Simulation summary

## Ti3ZnAl2 (#123)
PBEsol results
elastic tensor component C33: 165.1 GPa
elastic tensor component C44: 114.6 GPa
Poisson's ratio (Voigt–Reuss–Hill average): 0.281
longitudinal wave speed cL in a polycrystal: 6.569 km s⁻¹
polycrystalline shear wave velocity: 3.624 km s⁻¹
θD^el: 482.8 K

## Mg4SnGeO8 (#216)
HSE06 results
θD^el: 652.0 K

## NaScPb2O6 (#146), indium-on-lead substitution (InPb) (site 1 of 2), 1/6 substitution
HSE06 results
computed widest DOS gap near the Fermi level EF: 1.027 eV
computed electronic gap between occupied and empty levels: 0.448 eV
total magnetic moment per cell: 1 μB
maximum spin magnetic moment on a single atom: 0.300 μB

## ScTi2Ga4 (#139)
HSE06 results
density of electronic states g(E) within roughly 0.4 eV on either side of the Fermi level: 0.537 states/eV per atom

## LaIrGe2, (001) surface slab, ~9 Å thick, outermost Ir replaced by Pt
BEEF-vdW results
density of electronic states g(E) within roughly 0.2 eV on either side of the Fermi level: 0.486 states/eV per atom

## Zr2C (#164)
r²SCAN results
unit cell dimension a: 3.332 angstrom
unit-cell parameter c: 5.452 angstrom

## (10-10) Y3Ir2AgIn3 surface (#189), t_film = 19.7 Å
r²SCAN results
surface energy: 1.32 J m⁻²

## In3Ga3S2Te4 (#8)
rVV10 results
computed energy band gap: 0.46 eV

## (010) TiCoP surface (#62), t_film = 3.5 Å
HSE06 results
remark: doubtful: it includes the strain energy of another functional's geometry
surface energy: 2.72 J m⁻²

## LaNiRuGe2 (#119), neutral nickel-on-ruthenium antisite defect (NiRu), 25 atoms per supercell
r²SCAN results
density of electronic states g(E) within roughly 0.4 eV on either side of the Fermi level: 0.639 states/eV per atom

## A15 Nb3Ir, magnesium-on-iridium substitution (MgIr), 1/8 substitution
r²SCAN results
ΔE_sub: 3.06 eV

## (11-20) ThCu2P2 surface (#164), t_film = 4.0 Å
HSE06 results
computed direct band gap: 1.227 eV

## (100) Hf2PdGe2 surface (#127), t_film = 6.5 Å
PBEsol+DMFT results
maximum long-time d-shell magnetic moment in the paramagnetic phase: 0.020 μB
largest equal-time local magnetic moment of any d shell: 0.786 μB
m*/m_band: 1.006

## Mn2Fe2Ni3 (#160), rhenium-on-manganese substitution (ReMn) (next to 6 Mn and 6 Ni), 25% Re substitution
PBEsol results
remark: doubtful
density of electronic states g(E) within roughly 0.4 eV on either side of the Fermi level: 1.374 states/eV per atom
near-EF spin polarization: -7.04 %
total magnetic moment per cell: 7.686 μB
maximum spin magnetic moment on a single atom: 2.336 μB

## Hf3BSe3 (#11), neutral boron monovacancy (VB), 28 atoms per supercell
HSE06 results
density of electronic states g(E) within roughly 0.4 eV on either side of the Fermi level: 0.205 states/eV per atom

## La3TiPd12 (#123), hafnium-on-lanthanum substitution (HfLa) (site 1 of 2), 1/6 substitution
r²SCAN results
density of electronic states g(E) within roughly 0.4 eV on either side of the Fermi level: 0.231 states/eV per atom

## Sc3RuGa3Ge2 (#157), neutral gallium-on-germanium antisite defect (GaGe), 54-atom cell, chemical potentials of the pure elements
r²SCAN results
ΔEf: 0.23 eV

## Mg2TaN3 (C2/m), (010) surface, 4.6 Å film
r²SCAN results
remark: doubtful
WF: 4.61 eV

## Fe2RhAu (#123), silver-on-gold substitution (AgAu), 1/8 substitution
r²SCAN results
density of electronic states g(E) within roughly 0.4 eV on either side of the Fermi level: 0.635 states/eV per atom
near-EF spin polarization: -61.69 %
total magnetic moment per cell: 58.01 μB
maximum spin magnetic moment on a single atom: 3.281 μB

## (010) GeS2 surface (#43), t_film = 20.7 Å
HSE06 results
surface energy: 0.25 J m⁻²

## Ca2Zn7Cu5Ge4 (Fmm2)
r²SCAN results
volume per atom: 15.9 Å^3/atom

## Nb2Ru2Au (#127), nickel-on-gold substitution (NiAu), 1/6 substitution
r²SCAN+rVV10 results
density of electronic states g(E) within roughly 0.4 eV on either side of the Fermi level: 0.611 states/eV per atom

## SrRh6GeAs3 (#187), neutral rhodium monovacancy (VRh) (12-fold site), 33 atoms per supercell
PBEsol results
density of electronic states g(E) within roughly 0.4 eV on either side of the Fermi level: 0.465 states/eV per atom

## zinc-blende GaN (F-43m), Br substituting for N, 1 in 16
DD-PBE0 results
remark: doubtful: the moment doesn't fit the electron count, so bands are partly filled on this k-mesh
computed widest DOS gap near the Fermi level EF: 1.101 eV
computed electronic gap between occupied and empty levels: 0.000 eV
total magnetic moment per cell: 1.5 μB
maximum spin magnetic moment on a single atom: 0.044 μB
experimental value: undoped GaN (cubic, F-43m): band gap = 3.3 eV

## Hf5Zr3Pt2Cu2 (Cm)
r²SCAN results
volume per atom: 19.2 Å^3/atom

## MoSe2 (Pa-3)
PBEsol results
net magnetization: 0.61 μB per atom

## TiV2Cr (#123), neutral chromium-on-titanium antisite defect (Cr(Ti)), 32 atoms per supercell
PBEsol results
density of electronic states g(E) within roughly 0.4 eV on either side of the Fermi level: 1.395 states/eV per atom

## Zn2VO4 (#74), lithium-on-zinc substitution (Li(Zn)) (4-fold site), 1/8 substitution
PBEsol results
ΔE_sub: -1.49 eV

## Ba2MgAu3Ge4 (#115), silicon-on-germanium substitution (SiGe) (site 1 of 3), 1/16 substitution
r²SCAN results
ΔE_sub: 0.16 eV

## orthorhombic perovskite LaGaO3, germanium-on-oxygen substitution (GeO) (site 1 of 2), 1/24 substitution
PBEsol+D3(BJ) results
remark: doubtful: it includes the strain energy of another functional's geometry
ΔE_sub: 10.54 eV

## Zr5S2Se8 (P-1), As substituting for S, 1 in 4
r²SCAN results
remark: doubtful: it includes the strain energy of another functional's geometry
ΔE_sub: 2.64 eV

## RbCaVCl6 (P312)
HSE06 results
maximum spin magnetic moment on a single atom: 1.888 μB